Computed values

At the DD-r²SCANH level, mercury(II) fluoride (space group Pnma, orthorhombic) (uniaxially strained by +3% along [100], zero transverse strain) shows a calculated E_gap of 4.15 eV. According to HSE03, Ir2Cu2Rh (space group C2/m, monoclinic) has a calculated E_gap of 0.00 eV. According to DD-RSH-CAM, LuCuO2 (space group P6_3/mmc, hexagonal) (-1% (10-10) biaxial strain) has a calculated E_gap of 4.97 eV. According to GGA-PBEsol, Hf4MoPd (space group P4/mmm, tetragonal) has a calculated E_gap of 0.00 eV. According to GGA-PBEsol, GaAlNP (space group Pmc2_1, orthorhombic) (at 3 gigapascals) has a calculated E_gap of 0.17 eV. At the HSE06+D3(BJ) level, Sn2S3Se (space group C2/m, monoclinic) shows a calculated E_gap of 1.36 eV. At the HISS level, Mg2OS (space group I-42d, tetragonal) shows a calculated E_gap of 4.39 eV. According to r²SCAN0, SrGeSSe (space group P4/mmm, tetragonal) has a calculated E_gap of 1.85 eV. According to GGA-PBEsol, fcc palladium (-0.8% uniaxial strain parallel to [111]) has a calculated E_gap of 0.00 eV. In the lab, unstrained Pd (Fm-3m) shows a band gap of 0 eV (a metal, no gap). According to r²SCAN, Ni2STe (space group P-4m2, tetragonal) has a calculated E_gap of 0.00 eV. At the r²SCAN level, CdI2Cl (space group C2) (remark: doubtful: it relaxed to a cell whose proportions differ from the given one's by over 8%) shows a calculated E_gap of 1.96 eV. According to GGA-PBEsol, SiO2 (space group R32) has a calculated E_gap of 5.66 eV. In the lab, SiO2 (phase not stated) shows a band gap of 9.0 eV (300 K). At the GGA-PBEsol level, LaIn (space group Cmcm, orthorhombic) shows a calculated E_gap of 0.00 eV. At the HSE06 level, Ga2SbP (space group P-4m2, tetragonal) shows a calculated E_gap of 0.81 eV. According to HSEsol, LaAgMg5 (space group P4/mmm, tetragonal) has a calculated E_gap of 0.00 eV. According to LDA, TaPd2 (space group Cmcm, orthorhombic) (+1.6% biaxial strain parallel to (001), zero out-of-plane strain) has a calculated E_gap of 0.00 eV.